bare Pd(111) slab, intact adsorbed HfCp(NMe2)3, at a coverage of 0.95/nm²; r²SCAN on r²SCAN+rVV10 geometries; surface work function in the presence of the adsorbate: 3.31 eV
adsorbate-free cubic-phase TaN(100) with structural distortion, intact adsorbed Ta(NMe2)5, at a coverage of 0.65/nm²; r²SCAN on r²SCAN+rVV10 geometries (remark: the thin slab distorts; the surface is metastable, as it has a lower form; partly dissociated, with a bond stretched by over 18%); surface work function in the presence of the adsorbate: 2.64 eV
bare Ta(110) slab, reacted AlMe2Cl (split into C2H5Al (on Ta), H (on Ta) and Cl (on Ta)), at a coverage of 0.81/nm²; r²SCAN on r²SCAN+rVV10 geometries (remark: other products may be lower); surface work function in the presence of the adsorbate: 4.45 eV
Ru(0001)-(2×2) with 0.25 ML of O in hcp sites, reacted SiH2(NHtBu)2 (split into C8H20N2Si (on O and Ru) and 2 × H (on Ru)), at a coverage of 0.57/nm²; r²SCAN on r²SCAN+rVV10 geometries (remark: other products may be lower); surface work function in the presence of the adsorbate: 4.38 eV